Simulation summary

SbAs4 in C2/m, no. 12, neutral vacant Sb site, 30-site supercell, μ_Sb at the Sb-rich limit; MACE-MPA-0 (machine-learned potential) (remark: doubtful: it relaxed to a cell whose proportions differ from the given one's by over 8%); ΔE_f: 0.74 eV
Th2SiGeO8 in I-4m2, neutral O interstitial, 48-atom cell, from the pure elements; r2SCAN; ΔE_f: 1.48 eV
willemite-II Si3N4, neutral interstitial H atom, 28-site supercell, μ_Si at the Si-rich limit; PBEsol; ΔE_f: 2.94 eV
Al2Ga4P3As3 in P1, no. 1, neutral antisite P on the Ga sublattice (site 2 of 4), vs. pure elements, 36 atoms/cell; r2SCAN; ΔE_f: 3.03 eV
WRuIr2O8 in Cmmm, neutral O vacancy (next to 1 Ir, 1 Ru and 1 W), 24-atom cell, from the pure elements; LDA (remark: doubtful: it includes the strain energy of another functional's geometry); ΔE_f: 4.47 eV
Zr3Si3N8 in R3, no. 146, neutral vacant N site (next to 3 Si), vs. pure elements, 28 atoms/cell; LDA (remark: doubtful: it includes the strain energy of another functional's geometry); ΔE_f: 5.37 eV
CaC2 in I4/mmm, no. 139, neutral vacant C site, 48-site supercell, μ_Ca at the Ca-rich limit; PET-OMat-S+D3(BJ) (machine-learned potential); ΔE_f: 3.00 eV
Ni4Mn3Al in Im-3m, no. 229, neutral vacant Ni site, vs. pure elements, 32 atoms/cell; PBEsol; ΔE_f: 1.22 eV
rhombohedral Sb in R-3m, neutral Sb vacancy, 32-atom cell, from the pure elements; PBEsol; ΔE_f: 1.50 eV [experiment: Sb (rhombohedral, R-3m): vacancy formation energy 1.4 eV]
MoNbS4 in P-6m2, no. 187, neutral vacant Mo site, 24-atom supercell at -1.2% equibiaxial strain parallel to (0001), pure elements as reservoirs; PBE+D3(BJ); ΔE_f: 6.90 eV
Mg2Ga3AlO8 in Cm, neutral O vacancy (site 6 of 6), 28-atom cell, from the pure elements; PBE+D3 (remark: doubtful: it includes the strain energy of another functional's geometry); ΔE_f: 4.63 eV
rock-salt SnSe in Fm-3m, neutral Cu interstitial, 32-atom cell, from the pure elements; PBE (remark: doubtful: it includes the strain energy of another functional's geometry); ΔE_f: 1.55 eV
HfTa3C4 in Pm-3m, no. 221, neutral antisite Ta on the Hf sublattice, vs. pure elements, 32 atoms/cell; PBE (remark: doubtful); ΔE_f: 0.74 eV
W3MoSe5Te3 in P3m1, no. 156, neutral vacant Te site (site 1 of 3), vs. pure elements, 36 atoms/cell; optB88-vdW; ΔE_f: 1.90 eV
Ge3Si in P-4m2, no. 115, neutral vacant Ge site (next to 2 Ge and 2 Si), 32-site supercell, μ_Ge at the Ge-rich limit; r2SCAN (remark: doubtful: it includes the strain energy of another functional's geometry); ΔE_f: 3.80 eV
SmY in P-6m2, no. 187, neutral vacant Y site (site 1 of 2), 32-site supercell, μ_Sm at the Sm-rich limit; PBEsol; ΔE_f: 1.82 eV